First-principles data

compound, case, functional, remark, result
w-AlN:Sc with Sc at 33.3% of cation sites, "(0001) thin film, -3% epitaxial strain, one Al32Sc16N48 SQS supercell, lowest unconstrained path found for ferroelectric switching of 48 f.u.", r2SCAN, not checked against measurements, ferroelectric switching barrier 63.2 meV per formula unit
"polar orthorhombic (Pca21) ZrO2 with La on 6.25% of the cation sites, Ce on 3.12% of the cation sites and compensating vacancies on 1.56% of the O sites", "stress-free, one quasi-random Zr29La2CeO63 cell, uniform polarization reversal with the polar and spacer layers swapping roles", PBEsol, not checked against measurements, ferroelectric switching barrier 30.3 meV per formula unit; end-point energy difference of the switching path (final minus initial) at fixed dopant arrangement 16.6 meV per formula unit; half of the polarisation reversal 2P_s along the c-axis 44.3 μC/cm2